Calculated properties

According to DFT (r2SCAN), AuInSiTe4 (No. 82) has a density of 6.31 g/cm³, an energy above competing phases of 29 meV/atom and a cohesive energy of 3.01 eV/atom. At the DFT (r2SCAN) level, the (10-1) surface of Gd2GeO5 (P21/c) shows a surface energy of 0.78 J/m2. According to Boltzmann equation in r2SCAN+U, ordered W0.5Mo0.5O2 (No. 113) has a share of the lattice thermal conductivity that is tunnelling between modes at 300 K by the Boltzmann equation in r2SCAN+U of 0.54 % and a mean width of the phonons, as a share of their frequency, at 300 K by the Boltzmann equation in r2SCAN+U of 0.71 %. At the DFT (r2SCAN) level, MgZn2Sb3 (No. 14) shows a volume of 26.8 Å³/atom. According to r2SCAN+rVV10, BaSrPH (No. 12) has a density of 4.03 g/cm³ and a cohesive energy of 3.58 eV/atom. According to Boltzmann equation in r2SCAN+rVV10, Tb4FeCr3O12 (No. 14) (remark: without scattering by spins) has a ratio of the best direction's lattice thermal conductivity to the worst's at 300 K by the Boltzmann equation in r2SCAN of 1.14, a lattice thermal conductivity in its worst direction at 300 K by the Boltzmann equation in r2SCAN of 6.95 W/(m K) and a mean lattice thermal conductivity in r2SCAN with dispersion forces at 300 K of 7.4 W/(m K). At the hybrid DFT (HSE06) level, RaGeO3 (No. 194) shows a calculated least direct gap of 5.17 eV. According to r2SCAN+U, MoF4 (No. 43) (temperature: 300) (remark: without scattering by spins) has a lattice thermal conductivity in its best direction at 300 K by the Boltzmann equation in r2SCAN+U of 2.97 W/(m K), a mean lattice thermal conductivity with one isotope of each element at 300 K by the Boltzmann equation in r2SCAN+U of 2.28 W/(m K), a lattice thermal conductivity along a at 300 K by the Boltzmann equation in r2SCAN+U of 2.37 W/(m K), a lattice thermal conductivity along b at 300 K by the Boltzmann equation in r2SCAN+U of 2.97 W/(m K) and a lattice thermal conductivity along c at 300 K by the Boltzmann equation in r2SCAN+U of 1.47 W/(m K). At the strained cells' levels (r2SCAN, without spin-orbit coupling) level, orthorhombic SiAs2 shows an electrons' deformation potential of 3.3 eV. According to full matrix elements in PBEsol, on HSE06's bands, Ga2AlP3 (No. 156) has a hole mobility from full matrix elements of 200 cm²/(V s). According to hybrid DFT (HSE06), Ba2Sn3O8 (No. 12) has a calculated band gap of 3.87 eV. According to r2SCAN+rVV10, Y5GaSe4 (No. 87) has a volume of 24.2 Å³/atom. According to DFT (r2SCAN), the (110) surface of YBiO2Se (Cmcm) has a surface energy of 0.69 J/m2. According to r2SCAN+rVV10, AgMg2GaSe4 (No. 121) has a net moment of 0.00 μB/atom. According to DFT (r2SCAN), CdO2 (No. 61) has a net moment of 0.00 μB/atom. According to DFT (r2SCAN), Cu3AsS2 (No. 44) has a net moment of 0.00 μB/atom.